With r2SCAN+rVV10, we obtain for tetragonal Ca<sub>8</sub>As<sub>5</sub>P (I-4, No. 82) a σ<sub>abs</sub>/V for a small spherical nanoparticle in water at λ = 400–700 nm of 3.3 μm²/μm³ and a σ<sub>abs</sub>/V for a small spherical nanoparticle in water at λ = 700–1350 nm of 16 μm²/μm³.
Calculations on tetragonal copper gallium tin telluride Cu<sub>2</sub>GaSnTe<sub>4</sub> (I-42m, No. 121) with r2SCAN+rVV10 yield a σ<sub>abs</sub>/V for a small spherical nanoparticle in water at λ = 400–700 nm of 9.2 μm²/μm³ and a σ<sub>abs</sub>/V for a small spherical nanoparticle in water at λ = 700–1350 nm of 4.9 μm²/μm³.
With DFT (r2SCAN), we obtain for Pd3GaSb (P21/m) a σ<sub>abs</sub>/V for a small spherical nanoparticle in water at λ = 400–700 nm of 19 μm²/μm³ and a σ<sub>abs</sub>/V for a small spherical nanoparticle in water at λ = 700–1350 nm of 4.6 μm²/μm³.
With DFT (r2SCAN), we obtain for hexagonal tantalum niobium indium carbide TaNbInC (P-6m2, No. 187) a σ<sub>abs</sub>/V for a small spherical nanoparticle in water at λ = 400–700 nm of 11 μm²/μm³ and a σ<sub>abs</sub>/V for a small spherical nanoparticle in water at λ = 700–1350 nm of 6.1 μm²/μm³.